DFT results

Crystal & Space group & System & Functional & Remark & Ionization energy [eV] & measured \\
\hline
Bi2O2(C4O4) & C2/m, monoclinic & (100)-oriented surface & r2SCAN+rVV10 & - & 5.0 & - \\
SrGe & P21/c & (100) surface & DFT (r2SCAN) & - & 2.3 & - \\
Fe2Cr3O12 & P21/c & (001) surface & r2SCAN+U+rVV10 & - & 8.1 & - \\
K2HgSiO4 & I-4 & (100) surface & DFT (r2SCAN) & - & 5.6 & - \\
RbSiF5 & P2_12_12_1, orthorhombic & (210)-oriented surface & r2SCAN+rVV10 & - & 8.6 & - \\
Ba3Sn2O7 & I4/mmm & (001) surface & DFT (r2SCAN) & - & 3.9 & - \\
DyOF (dysprosium oxide fluoride) & P4/nmm, tetragonal & (101)-oriented surface & DFT (r2SCAN) & 4f levels left out & 6.3 & - \\
In2Ga4S9 & P-4n2, tetragonal & (110)-oriented surface & r2SCAN+rVV10 & - & 6.3 & - \\
CuAl2O4 (copper(II) aluminate) & P4_122, tetragonal & (110)-oriented surface & r2SCAN+U & - & 6.1 & - \\
cinnabar-type mercury(II) telluride & - & (10-10)-oriented surface & r2SCAN+rVV10 & - & 5.1 & HgTe (F-43m): ionisation energy 5.5 eV (photoelectric threshold) \\
Na6HgTe3 & I4/mmm, tetragonal & (103)-oriented surface & r2SCAN+rVV10 & - & 3.8 & - \\
AlPoI & P2_1/c, monoclinic & (100)-oriented surface & r2SCAN+rVV10 & - & 6.0 & - \\
BaRh2Se4 & P2_1/m, monoclinic & (201)-oriented surface & DFT (r2SCAN) & - & 4.2 & - \\
BaSiS3 & Pnma, orthorhombic & (001)-oriented surface & DFT (r2SCAN) & - & 5.4 & - \\
CaPTe3 & R-3 & (0001) surface & r2SCAN+rVV10 & - & 6.0 & - \\
Bi4Cu4S9 & Pnma, orthorhombic & (100)-oriented surface & DFT (r2SCAN) & - & 4.8 & - \\
TiSn6O8 & I-4, tetragonal & (100)-oriented surface & r2SCAN+rVV10 & - & 5.5 & - \\
Hf2(O2)(PO4)2 & Cmce, orthorhombic & (100)-oriented surface & DFT (r2SCAN) & - & 7.2 & - \\
La4O5Te & P-3m1 & (01-12) surface & DFT (r2SCAN) & - & 3.4 & - \\
NbSbO5 & Cc, monoclinic & (010)-oriented surface & r2SCAN+rVV10 & - & 7.4 & - \\
Hf2TiO3N2 & Cmc2_1, orthorhombic & (110)-oriented surface & DFT (r2SCAN) & - & 5.9 & - \\
Cu3In(BO3)2 & R-3, rhombohedral & (01-15)-oriented surface & DFT (r2SCAN) & - & 4.7 & - \\
La3NTe3 & Pnma & (010) surface & r2SCAN+rVV10 & - & 4.9 & - \\
orthorhombic copper metagermanate & - & (001)-oriented surface & r2SCAN+U & - & 7.6 & - \\
AlMo(PO4)3 & R-3, rhombohedral & (11-20)-oriented surface & DFT (r2SCAN) & - & 8.5 & - \\
AlTaO4 (aluminum orthotantalate) & I4_1md, tetragonal & (100)-oriented surface & DFT (r2SCAN) & - & 8.0 & - \\
CuReO4 & Pnma & (110) surface & r2SCAN+U+rVV10 & - & 6.1 & - \\
WSeS (tungsten sulfide selenide) & P321, trigonal & (0001)-oriented surface & r2SCAN+rVV10 & - & 5.9 & - \\
AgAl3Sb2Te2 & P-4m2, tetragonal & (001)-oriented surface & r2SCAN+rVV10 & - & 5.3 & - \\
Tl2TiO3 & Pnma & (101) surface & DFT (r2SCAN) & - & 4.8 & - \\
BiBS3 & R-3 & (0001) surface & r2SCAN+rVV10 & - & 6.4 & - \\
RuTeS & Pbca, orthorhombic & (001)-oriented surface & DFT (r2SCAN) & - & 4.6 & - \\